r²SCAN+SOC predicts that the (001) face of orthorhombic MnRbO4 [#62] (7.6 Å thick film) (remark: doubtful: it includes the strain energy of another functional's geometry) has a surface formation energy of 0.14 J/m2. r2SCAN gives the (110) face of tetragonal ZnAg3Y4 [#123] (10.1 Å thick film) a surface formation energy of 1.11 J/m2. r2SCAN predicts that the (001) surface of TaTi4C5 [I4/m] (4.3 Å film) has a surface formation energy of 1.97 J/m2. SevenNet-l3i5 (machine-learned potential) predicts that the (100) face of tetragonal AlNaSe2 [#140] (11.3 Å thick film) has a surface formation energy of 0.11 J/m2. HISS gives the (010) surface of CaAgGe2 [P21/m] (4.2 Å film) (remark: doubtful: it includes the strain energy of another functional's geometry) a surface formation energy of 0.85 J/m2. PBEsol gives the (100) surface of Mg3MnO4 [I4/mmm] (4.3 Å film) (remark: not the ground state) a surface formation energy of 0.88 J/m2. HISS predicts that the (100) surface of MgZnO2 [P4/nmm] (4.5 Å film) (remark: doubtful: it includes the strain energy of another functional's geometry) has a surface formation energy of 2.27 J/m2. HSE06 gives the (11-20) face of trigonal Zn2KCsAs2 [#164] (8.4 Å thick film) a surface formation energy of 0.37 J/m2. PBEsol predicts that the (100) face of orthorhombic La5Mg6Sr [#71] (8.3 Å thick film) has a surface formation energy of 0.81 J/m2. LDA gives the (010) face of monoclinic GaInS2Se [#8] (7.6 Å thick film) (remark: doubtful: it includes the strain energy of another functional's geometry) a surface formation energy of 0.39 J/m2. WC predicts that the (100) surface of RuB2 [Pmmn] (5.7 Å film) (remark: doubtful: it includes the strain energy of another functional's geometry) has a surface formation energy of 2.80 J/m2. HSEsol+SOC gives the (100) face of tetragonal OsRbCsO4 [#82] (6.6 Å thick film) (remark: doubtful: it includes the strain energy of another functional's geometry) a surface formation energy of 0.13 J/m2.